| Formula | Space group | System | Functional | Remark | Result |
|---|---|---|---|---|---|
| monoclinic ZrO2 | P21/c | N on O's site next to Si on Zr's site, in its lowest form at each charge | r2SCAN | the supercell may bias an open shell's anisotropy; not checked against measurements | minimum principal component of the elastic dipole tensor, charge state +2, Fermi level at the valence band maximum (positive for expansion) -9.4 eV; second-largest principal value of the elastic dipole tensor Pij at q = +2 with the Fermi level at the valence band edge (positive sign for expansion) 2.2 eV; highest principal component of the elastic dipole tensor, P_max (charge state +2, Fermi level at the valence band maximum, positive for expansion of the host) 13.7 eV |
| amorphous Ga-Zn oxide (Ga:Zn = 1:1) | - | O atom (neighbours Ga at 1.85 Å (which has 3 O), Ga at 1.87 Å (4 O), Zn at 1.94 Å (4 O); 2.4 Å from the defect) at an O vacancy with one H 3.2 Å away (charge 0; as H on metal; the missing O was bonded to 2 Ga and 1 Zn; the metals nearest to the vacant site are Ga at 1.6 Å, Zn at 1.7 Å, Zn at 2.6 Å, Ga at 3.1 Å and Ga at 3.2 Å) | HSE06 on r²SCAN geometries | a learned potential made the glass; this form is never the stable one in HSE06 | Ns↑ − Ns↓ in the atom's PAW sphere 0.002 electrons; p spin population ρp inside the atom's PAW sphere 0.037 electrons |
| amorphous Ga-Zn oxide (Ga:Zn = 2:1) | - | O atom (bonded to 2 Ga and 1 Zn; 3.21 Å from the defect) at an O vacancy (charge 0; the missing O was bonded to 3 Ga; nearest metals Ga at 1.3 Å, Ga at 1.8 Å, Ga at 2.9 Å, Zn at 3.4 Å and Ga at 3.5 Å) | r2SCAN | such values missed their lab check; a learned potential made the glass; includes a lasting rearrangement of the glass | ¹⁷O QCC (C_Q) 5.69 MHz; quadrupole asymmetry parameter η 0.76 |
| gaseous RuClI(CO)3 | - | - | ωB97X-D3(BJ) | - | dipole moment μ 4.97 D |
| Ta substituting for Si at the coincidence interface of Si-terminated CoSi2(111) with β-Si3N4(0001) | - | one solute atom per 0.49 nm², matched at 4:1 surface cells, rotated by 0°, Si3N4 strained by -1.2% and -1.2% | r2SCAN | not checked against measurements; an idealized interface, with no sites tried inside the Si3N4; depends on the coverage, as the cell is narrow; the fracture surfaces are metastable; holds only for this coverage, as the guest rebuilds the face; includes a transfer of charge that parted faces wouldn't have | impurity segregation energy to the cleaved Si₃N₄ face from substitutional solution in bulk CoSi₂ (negative favours segregation) 0.34 eV |
| gaseous Ti(OEt)2 | - | name: diethoxotitanium | binary-encounter-Bethe (BEB) theory on G0W0 levels//ωB97X-D3(BJ) | not checked against measurements | ionization rate constant Kiz for Maxwellian electrons at Te = 2 eV 9.5e-16 m³/s; ionization rate constant Kiz for Maxwellian electrons at Te = 3 eV 5.6e-15 m³/s; ionization rate constant Kiz for Maxwellian electrons at Te = 5 eV 3e-14 m³/s; ionization rate constant Kiz for Maxwellian electrons at Te = 10 eV 1.4e-13 m³/s |
| the reaction CH3CH(CH3)OH* → CH3CH(CH3)O* + H* on Mo(110) precovered with 10.7 O per nm² | - | 1.12 nm² cell | harmonic transition-state theory on rev-vdW-DF2 | this method missed its lab check on clean surfaces' barriers; the layer has a lower arrangement that the search missed; may be too fast, as any rise to the separated fragments isn't counted | decadic logarithm of the forward rate coefficient in s⁻¹ at 200 °C 7.4; decadic logarithm of the forward rate coefficient in s⁻¹ at 300 °C 8.4; decadic logarithm of the forward rate coefficient in s⁻¹ at 400 °C 9.1 |
| transition state of the gas-phase protolysis Rh(C2H4)2Cp + CH3C(O)OH → Rh(CH3C(O)O)(C2H4)2 + CpH | - | singlet path | ωB97X-D3(BJ) | - | imag. freq. (abs. value) 1517 1/cm; overall charge on the first reactant's atoms by Hirshfeld (stockholder) partitioning 0.09 e |
| (001) facet of monoclinic-phase HfO₂, fluorinated to 7.6 bridging F per nm² | - | O atom (bonded to C) of intact adsorbed CO2, coverage 0.95 per nm² | r²SCAN ΔSCF on r²SCAN+rVV10 geometries | not checked against measurements; one of several forms of this termination; the surface is metastable, as it has a lower form; less sure, as electrons probably drifted into a level that the hole pulls down | O 1s XPS chemical shift referenced to the O atom bonded to C in the free CO₂ molecule -0.40 eV; final-state effect on the O 1s core-electron binding energy shift from O bonded to C in gaseous CO₂ -1.52 eV |
| Si(111), with one H on each top Si atom | - | etch step (*Si)SiBr3 + Br(g) → *Si• + SiBr4(g) (Br• breaking the last Si-Si back bond; once the site has reacted with 2 HBr), 1.15 nm² cell | rev-vdW-DF2//r²SCAN+rVV10 | r2SCAN+rVV10 missed its lab check on barriers; semilocal DFT tends to lower or remove radicals' barriers; the path was followed in a higher electronic state; without the halogen atom's spin-orbit coupling | transition-state energy vs. reactants at infinite separation 0.02 eV |
| aqueous acid attack by H₃O⁺ on cluster-modeled AlSb (Al(OH)₂(H₂O)-SbH₂) with hydrolytic Al-Sb bond rupture | - | 3 further explicit waters, etchant at 1 mol/L, hydrolysis | LC-ωPBE-D3(BJ)/SMD//B3LYP-D4 | this method missed its lab check; includes the metal's uptake of water; the metal may hold too few waters | ΔG_rel of the first saddle point vs. separated reactants, Al-Sb bond breaking, 25 °C 26.6 kJ mol⁻¹; ΔG_INT relative to infinitely separated reactants (bond cleaved, no new group besides water bound to the metal), 25 °C -7.7 kJ mol⁻¹; ΔG‡(TS2, H transfer) measured from the separated reactants at 25 °C -1.9 kJ mol⁻¹; ΔG(separated reactants → product complex) at 25 °C -74.4 kJ mol⁻¹ |
| an extra Co atom in borophosphosilicate glass with three B and two P to 14 Si | - | charge 0, mean over cells' lowest sites | r2SCAN | this method missed its lab check; the glass is a bond-switching model | minimum interatomic distance to Co 1.87 Å |